First-principles data

Q: What does r²SCAN give for a lithium substitutional (LiNb) in Nb (Im-3m)?
A: The relaxation volume (216-site supercell) is -3.0 Å³, the distance from the defect atom to the nearest Nb atom is 2.86 Å and the Bader charge of the Li defect atom is 0.82 e.

Task: estimate the HSE06 result for boron at the silicon position (BSi) in sinoite (Si2N2O) (ground-state configuration in each charge state) (remark: not checked against measurements).
Answer: relaxation volume (charge +1, Fermi level at the valence band top) -10.7 Å³ and relaxation volume (charge +1, Fermi level at the conduction band bottom) -1.5 Å³

Q: What does HSE06 give for a vacancy–oxygen defect pair (VN–ON) in beta-Si3N4 (P63/m) (ground-state configuration in each charge state) (remark: the pair may not be bound; not checked against measurements)?
A: The relaxation volume (charge +2, Fermi level at the valence band top) is -2.2 Å³, the relaxation volume (charge +2, Fermi level at the conduction band bottom) is 2.2 Å³, the slope of the formation energy with tensile biaxial strain in the (001) plane (charge +2, Fermi level at the valence band top) is -104 meV/%, the slope of the formation energy with tensile strain under uniaxial stress along [100] (charge +2, Fermi level at the valence band top, minimum over orientations) is -100 meV/% and the slope of the formation energy with tensile strain under uniaxial stress along [100] (charge +2, Fermi level at the valence band top, maximum over orientations) is 59 meV/%.

Task: estimate the PBEsol result for a vacancy–gold defect pair (VAg–AuAg) in 3C-Ag (in the lowest-energy configuration along its migration path) (remark: a rival form or path lies close; this method missed its lab check).
Answer: relaxation volume -5.2 Å³